{"compound": "antipolar orthorhombic ZrO₂ (Pbca) with 6.25 cat.% Gd, 6.25 cat.% Ga and charge-compensating oxygen vacancies (3.12% of O sites)", "system": "stress-free, Zr₂₈Gd₂Ga₂O₆₂ SQS supercell, one configuration", "method": "r2SCAN", "remark": "not checked against measurements", "energy referenced to the polar Pca21 structure [meV per formula unit]": 5.7}